{"compound": "Au2Y2Te", "space_group": "Amm2", "method": "MACE-MPA-0 (machine-learned potential)", "volume [Å³/atom]": 27.0}
{"compound": "SnGe", "space_group": "C2/m", "system": "at 2 GPa", "method": "PET-OMat-S (machine-learned potential)", "volume [Å³/atom]": 28.7}
{"compound": "La2SbO2", "space_group": "I4/mmm", "method": "MS1", "volume [Å³/atom]": 23.0}
{"compound": "In7P4Sb3", "space_group": "R3m", "method": "DFT (r2SCAN)", "volume [Å³/atom]": 29.6}
{"compound": "Sc2S", "space_group": "I4/mmm", "method": "DFT (LDA)", "volume [Å³/atom]": 16.2}
{"compound": "SnNi2O4", "space_group": "Fd-3m", "method": "rigid-ion Morse (force field)", "remark": "not the ground state", "volume [Å³/atom]": 11.3}
{"compound": "ZrMg2GeN4", "space_group": "Pmn21", "method": "PET-OMat-S (machine-learned potential)", "volume [Å³/atom]": 13.2}
{"compound": "Zn2LaSrSi2", "space_group": "C2/m", "method": "DFT (r2SCAN)", "volume [Å³/atom]": 23.2}
{"compound": "MnRu3La2", "space_group": "R-3m", "method": "DFT-PBEsol", "volume [Å³/atom]": 18.1}
{"compound": "D022 vanadium trialuminide", "system": "+1.6% uniaxial strain along [100]", "method": "DFT-PBEsol", "volume [Å³/atom]": 14.5}
{"compound": "Sn2Ag4Se3STe2", "space_group": "P1", "method": "SevenNet-0+D3(BJ) (machine-learned potential)", "volume [Å³/atom]": 28.6}
{"compound": "PbCa3F8", "space_group": "Pm-3m", "system": "+0.8% biaxial strain in the (001) plane", "method": "DFT-PBEsol", "volume [Å³/atom]": 14.4}